DFT results

When InSiTe3 [P-31m] is calculated with G0W0 with the Wannier-Mott model (from r2SCAN) (remark: estimated for the indirect exciton, with the direct one at 1.31 eV, and with the binding by the Wannier-Mott model), the calculated optical gap by G0W0 and the Bethe-Salpeter equation is 1.04 eV.
We ran DD-RSH-CAM with spin-orbit coupling on Zn2SiTe4 [I-42m, No. 121] and found that its calculated band gap is 1.81 eV.
We ran the RPA on a reaction (on r2SCAN's orbitals) on Zn4Rh [I4/m, No. 87] and found that its energy to give off solid Zn by the RPA is -0.07 eV per Zn atom.
We ran HSE06 on SbTeBr [P3m1, No. 156] and found that its calculated least direct gap is 1.26 eV.
We ran r2SCAN on NaHgSb [P63mc] and found that its formation energy is -0.35 eV per atom.
We ran r2SCAN+rVV10 on tetragonal platinum(II) oxide and found that its density is 13.73 g/cm³, its energy above competing phases is 103 meV/atom and its cohesive energy is 4.86 eV/atom. Measurements on PtO (P42/mmc) find a density of 14.1 g/cm³ (tetragonal, 298 K).
We ran r2SCAN+rVV10 on the (010) surface of Sr2CdAs2 [Cmc21] and found that its surface energy is 0.89 J/m².
We ran r2SCAN on YSrNaH6 [P-6, No. 174] and found that its calculated least direct gap is 4.11 eV.
When Ba2SiSe3S [P21/m, No. 11] is calculated with r2SCAN+rVV10, the shear modulus is 14 GPa and the Young's modulus is 37 GPa.
When AlCdSbSe [R3m, No. 160] is calculated with r2SCAN, the volume is 29.0 Å³ per atom.
We ran r2SCAN on a (11-1) slab of K6Si2OS6 [P21/c, No. 14] and found that its surface energy is 0.27 J/m².
When Ba2In2O5 [Ima2] is calculated with derived from r2SCAN and from the RPA on formation and cohesion (on r2SCAN's orbitals), the disagreement between the RPA's formation energy and the functional's is 0.033 eV per atom.